trigonal magnesium cadmium arsenide Mg₂CdAs₂ (space group P3m1) by r²SCAN+rVV10 -> density 4.81 g/cm³, energy above competing phases 19 meV/atom, cohesive energy 2.77 eV/atom
CuSc2AsS2 (space group R3m), carriers: holes, per-atom: 0.1 by r2SCAN -> superconducting temperature with 0.1 holes per atom in r2SCAN 0.0 K, superconducting temperature by anisotropic theory with 0.1 holes per atom in r2SCAN 0.0 K, electron-phonon coupling λ with 0.1 holes per atom in r2SCAN 0.19, logarithmic mean energy of the phonons that couple with 0.1 holes per atom in r2SCAN 18.2 meV